optB88-vdW predicts that MgCoGa (space group I4mm) (on the lattice of MgRuGa) has a net magnetic moment μ of 0.21 μB/atom.
r2SCAN gives Al8CoFeHf2 (space group I4/mmm, #139) a net magnetic moment μ of 0.09 μB/atom.
HSE06 predicts that MnCo2Pb (space group Fm-3m) has a net magnetic moment μ of 2.03 μB/atom.
PBEsol gives rhombohedral bismuth ferrite (space group R3c, #161) (biaxially strained by -3% in the (0001) plane, cell otherwise fixed) a net magnetic moment μ of 0.00 μB/atom. In the lab, BiFeO3 (perovskite) shows a saturation moment per atom of 0.01 μB (in a saturating field, 5 K, weak ferromagnetism of canted antiferromagnet, epitaxial film, SQUID magnetometry).